Calculated properties

## Sn5Se6 [C2/m], (010) surface, 18.4 Å film
HISS results
remark: doubtful: it includes the strain energy of another functional's geometry
specific surface energy: 0.3 J m⁻²

## PtS [P42/m], Co substituting for Pt (site 3 of 3), 12.5% Co
BLYP results
net spin magnetization integrated over the cell: 0.993 Bohr magnetons
maximum local spin moment: 1.026 Bohr magnetons

## orthorhombic BaCaSnAs2 [Cmc21]
MACE-MPA-0 (machine-learned potential) results
volume: 31 Å^3/atom

## Cu3TaSSe3 [R3m]
GGA-PBEsol results
C33: 64.58 GPa
C44: 29.84 GPa
VRH Poisson's ratio: 0.242
aggregate compressional wave velocity VP: 3.478 km s⁻¹
vt (polycrystal): 2.029 km s⁻¹
elastic Debye temperature θD: 241.1 K

## (110)-oriented tetragonal Hf3RuZn2 surface [P4/mmm], 4.6 Å thick layer
r²SCAN results
specific surface energy: 2.0 J m⁻²

## NaTePO5 [P-1], F substituting for O (site 5 of 5), 1 in 20
HSE results
lattice parameter a: 5.835 Å
lattice constant b: 6.660 Å
cell length c: 6.848 Å
average distance from the impurity site to its closest neighbour: 1.604 Å
relative change in volume per atom: 2.245 %

## monoclinic LiSr2Fe2N3 [C2/c], neutral nitrogen vacancy (6-fold site), vs. pure elements, 32 atoms/cell
GGA-PBEsol results
defect formation enthalpy ΔHf: 2.7 eV

## orthorhombic CdAlInO4 [Imma]
MACE-MPA-0 (machine-learned potential) results
Hill-averaged shear modulus GH: 56.22 GPa
isotropic Young's modulus in the Voigt–Reuss–Hill (VRH) scheme: 148.9 GPa
maximum phonon frequency at Γ (simulation cell): 628.0 cm-1
alloy formation enthalpy from the Fd-3m parent compounds CdIn2O4 and CdAl2O4: 32.95 meV/atom
VRH Poisson's ratio: 0.325
aggregate compressional wave velocity VP: 5.996 km s⁻¹

## 2H-tungsten ditelluride [P63/mmc], titanium atom occupying a tungsten lattice site, 25% Ti doping
HSE results
calculated HOMO-LUMO gap: 0.118 eV

## Y3Zn2Ga, (110) film, about 8 Å thick, with In for the outermost Ga
GGA-PBEsol results
density of electronic states g(E) within roughly 0.2 eV on either side of the Fermi level: 0.817 states/eV per atom

## hexagonal Mg2Sc3Ni3 [P63/mcm], neutral antisite scandium on the magnesium sublattice, vs. pure elements, 32 atoms/cell
vdW-DF3-opt1 results
remark: doubtful: it includes the strain energy of another functional's geometry
defect formation enthalpy ΔHf: -0.2 eV

## PdZrMoSe6 [Cm], neutral Se vacancy (site 5 of 6), 27-atom cell, from the pure elements
LDA results
remark: doubtful: it includes the strain energy of another functional's geometry
defect formation enthalpy ΔHf: 2.2 eV

## (10-10)-oriented rhombohedral W2Co3Ni3 surface [R32], 5.8 Å thick layer
GGA-PBEsol results
E_vac − EF: 4.8 eV

## tetragonal Fe2NiAs [I4/mmm]
GGA-PBEsol results
formation enthalpy: -0.1 eV/atom

## SnGeTa2O6 [C2]
r²SCAN results
calculated density: 6.660 g/cm^3
average nearest-neighbor distance ⟨dNN⟩: 2.015 Å
lattice parameter a: 5.271 Å
lattice constant b: 9.162 Å
cell length c: 6.972 Å
lattice angle β of the conventional cell: 106.0 deg

## bixbyite In2O3 [Ia-3], Ru substituting for In (site 1 of 2), 1 in 16
r²SCAN results
remark: doubtful: the run may have ended in a false, metastable or unconverged electronic or spin state
net spin magnetization integrated over the cell: 1.074 Bohr magnetons
maximum local spin moment: 0.804 Bohr magnetons

## AuAg4In [C2/m], (100) surface, 8.7 Å film
GGA-PBEsol results
density of electronic states g(E) within roughly 0.2 eV on either side of the Fermi level: 0.284 states/eV per atom

## tetragonal TbVO4 (terbium vanadate) [I41/amd], (100) face, 10.7 Å thick layer
r²SCAN results
ionisation energy: 5.0 eV

## (100)-oriented orthorhombic Zr3Fe surface [Cmcm], 4.9 Å thick layer
r²SCAN results
magnetic moment: 0.2 μ_B/atom

## monoclinic Ca2LaNbO6 [Pc]
DD-RSH-CAM results
calculated largest gap near EF: 6.581 eV
calculated HOMO-LUMO gap: 6.581 eV

## Mg4La2RhAg [Amm2], neutral Mg vacancy (next to 2 Ag, 5 La, 4 Mg and 1 Rh), 32-atom cell, from the pure elements
GGA-PBEsol results
defect formation enthalpy ΔHf: 1.6 eV

## InSbSSe2 [P3m1], sheet, 1 layer
rVV10 results
remark: doubtful
ionisation energy: 5.6 eV

## BaMgF4 (barium magnesium fluoride), (010)-oriented film, t ≈ 7 Å, outermost F atoms replaced with H
HSE results
calculated min. direct gap: 4.476 eV

## tetragonal PdIn2 [I4/mcm]
BLYP results
remark: doubtful
density of electronic states g(E) within roughly 0.2 eV on either side of the Fermi level: 0.370 states/eV per atom

## Hf4GeC2Bi [P-6m2], (11-20) surface, 6.7 Å film
HISS results
E_vac − EF: 3.7 eV

## monoclinic Au2HgSiSTeSe2 [Cm]
optPBE-vdW results
remark: doubtful: it relaxed to a cell whose proportions differ from the given one's by over 8%
formation enthalpy: -0.1 eV/atom

## CaMg3Zn [P21/m], (010) surface, 8.5 Å film
HSEsol results
remark: doubtful
density of electronic states g(E) within roughly 0.2 eV on either side of the Fermi level: 0.374 states/eV per atom

## (10-10)-oriented hexagonal Ca3Au2AgIn3 surface [P-62m], 6.8 Å thick layer
WC results
calculated band-gap energy: 0.0 eV

## triclinic ordered Ba2SiTe2.5S1.5 [P1]
HSE results
calculated band-gap energy: 2.6 eV

## monoclinic TaSn3S4Se4 [P2/m], neutral sulfur vacancy (next to 3 Sn), vs. pure elements, 24 atoms/cell
MACE-MPA-0 (machine-learned potential) results
remark: doubtful: it includes the strain energy of another functional's geometry
defect formation enthalpy ΔHf: 1.3 eV

## hexagonal CoAl3 [P63/mmc]
GGA-PBEsol results
volume: 14 Å^3/atom

## orthorhombic ordered Sn1.5Ge2.5C [Imm2], phosphorus atom occupying a germanium lattice site (next to 2 Ge and 2 Sn), sublattice concentration 1/25
LDA results
density of electronic states g(E) within roughly 0.4 eV on either side of the Fermi level: 0.203 states/eV per atom